Calculated properties

| Formula | Symmetry | Method | Remark | Energy of formation [eV/atom] |
|---|---|---|---|---|
| Sr2As2O2Se3 | C2/m | DFT-PBEsol | - | -1.47 |
| V2Se5 | C2/c | PET-OMat-S (machine-learned potential) | - | -0.45 |
| Pb2SSe2Zn | No. 44 | DFT (r2SCAN) | - | -0.67 |
| CSSc2 | No. 160 | vdW-DF | - | -1.48 |
| TaNb | Cmme | PET-OMat-S (machine-learned potential) | - | 0.00 |
| Be3HgS2Se2 | No. 25 | MACE-MPA-0 (machine-learned potential) | - | -0.68 |
| Ge2S5Y2 | No. 164 | BEEF-vdW | - | -1.27 |
| BaMgGa3 | I-4m2 | DFT-PBEsol | - | -0.42 |
| Au2GeS4Zn | No. 82 | DFT-PBEsol | - | -0.26 |
| AgCu2Mg3 | No. 164 | hybrid DFT (HSE06) | doubtful: it includes the strain energy of another functional's geometry | -0.13 |
| InPOS3 | P1 | DFT (LDA) | - | -0.90 |
| MgZn2S3 | P-4m2 | DFT (r2SCAN) | - | -1.21 |